[MACE-MPA-0 (machine-learned potential)] Cd2HgSeTe2 (C2), neutral Se vacancy, 24-atom cell, from the pure elements: formation enthalpy = 1.21 eV
[r2SCAN+D4] Cd5HgSSe5 (No. 146), neutral cadmium interstitial (Cd(i)), relative to the pure elements, supercell of 24 atoms (remark: doubtful: it includes the strain energy of another functional's geometry): formation enthalpy = 0.49 eV
[HSE06] PRuSrZn (No. 129), neutral ruthenium vacancy (V(Ru)), relative to the pure elements, supercell of 32 atoms (remark: doubtful: it includes the strain energy of another functional's geometry): formation enthalpy = 2.64 eV
[PET-OMAD-S (machine-learned potential)] AuIn2Pd5 (No. 139), neutral palladium vacancy (V(Pd)) (next to 4 In and 8 Pd), relative to the pure elements, supercell of 32 atoms: formation enthalpy = 1.39 eV
[PBEsol] In4P3Sb (No. 1), neutral indium vacancy (V(In)) (site 2 of 4), relative to the pure elements, supercell of 32 atoms: formation enthalpy = 2.03 eV
[r2SCAN+rVV10+SOC] C3Nb3TaV2 (No. 156), neutral tantalum vacancy (Vac(Ta)), relative to the pure elements, supercell of 36 atoms (remark: doubtful: it includes the strain energy of another functional's geometry): formation enthalpy = 5.11 eV
[PBEsol] CaPdNi2 (R-3m), neutral Pd vacancy (6-fold site), 36-atom cell, from the pure elements: formation enthalpy = 2.34 eV
[optB88-vdW] Mo2S3Se (R3m), neutral Mo vacancy (site 1 of 4), 36-atom cell, from the pure elements (remark: doubtful: it includes the strain energy of another functional's geometry): formation enthalpy = 5.96 eV
[PBEsol] CoMn2V3 (No. 123), neutral manganese vacancy (Vac(Mn)), relative to the pure elements, supercell of 24 atoms: formation enthalpy = 2.46 eV
[PBEsol] NTiV (No. 156), neutral titanium vacancy (Vac(Ti)), relative to the pure elements, supercell of 27 atoms: formation enthalpy = 4.18 eV
[HSE06] Hf3N2Zr (No. 164), neutral zirconium interstitial (Zr(i)), relative to the pure elements, supercell of 36 atoms (remark: doubtful: it includes the strain energy of another functional's geometry): formation enthalpy = 6.63 eV
[HSE06] La2PtPdP2 (P-6m2), neutral Ar interstitial, 24-atom cell, from the pure elements (remark: doubtful: it includes the strain energy of another functional's geometry): formation enthalpy = 5.64 eV
[PET-OMAD-S (machine-learned potential)] Ge4Si7Sn3 (No. 8), neutral tin vacancy (V(Sn)) (next to 3 Si and 1 Sn), relative to the pure elements, supercell of 42 atoms: formation enthalpy = 2.05 eV
[r²SCAN] Au5Cu3 (No. 65), neutral gold vacancy (V(Au)) (site 2 of 3), 32-site supercell, μ_Au at the Au-rich limit: formation enthalpy = 0.89 eV
[HSE06] Al3Hf2Ir (No. 166), neutral hafnium vacancy (V(Hf)), relative to the pure elements, supercell of 24 atoms (remark: doubtful: it includes the strain energy of another functional's geometry): formation enthalpy = 3.31 eV
[PBEsol] As4Cu2Fe2Sr3 (No. 164), neutral strontium vacancy (V(Sr)) (next to 6 As, 3 Cu and 3 Fe), relative to the pure elements, supercell of 33 atoms: formation enthalpy = 3.33 eV